Simulation summary

rhombohedral BeZn3Te3S [R3m] / SCAN+rVV10 (remark: doubtful: the cell isn't fully relaxed) / theoretical bandgap: 1.58 eV